{"compound": "orthorhombic BCo4La", "space_group": "Cmmm, #65", "system": "spin-paired calculation", "method": "DFT (r2SCAN)", "enthalpy of formation [eV/atom]": 0.04}
{"compound": "monoclinic EuGaO4P", "space_group": "P2_1/m, #11", "method": "DFT (r2SCAN)", "crystal density [g/cm³]": 4.56, "energy above the convex hull of competing phases [meV atom⁻¹]": 200, "cohesive energy Ec [eV/atom]": 5.25}
{"compound": "tetragonal As2BaBeMn", "space_group": "I-4m2, #119", "method": "a learned potential, which relaxed it where DFT didn't", "volume after relaxation with a machine-learning potential only [Å^3/atom]": 21.65, "MLIP formation energy of the MLIP-relaxed structure [eV/atom]": -0.763, "ΔE_hull from MLFF-only structural relaxation [meV atom⁻¹]": 48}
{"compound": "Li4CoMn3O8", "space_group": "C2/m", "method": "r2SCAN+U", "crystal density [g/cm³]": 4.33, "energy above the convex hull of competing phases [meV atom⁻¹]": 43}
{"compound": "orthorhombic B7C2N7", "space_group": "Fmm2, #42", "method": "DFT (PBE)", "net magnetic moment μ [Bohr magnetons per atom]": 0.00}
{"compound": "orthorhombic Cd2Ge2InN5", "space_group": "C222_1, #20", "method": "hybrid DFT (HSE06)", "calculated direct gap Eg^dir [eV]": 1.59}
{"compound": "tetragonal Ni5PdSbTe2", "space_group": "I4mm, #107", "method": "DFT (r2SCAN)", "bulk elastic modulus [GPa]": 110}
{"compound": "PbFCl-type FLaS", "method": "hybrid DFT (HSE06)", "calculated band-gap energy [eV]": 2.41, "measured": "optical gap = 3.0 eV (tetragonal, PbFCl type, diffuse reflectance)"}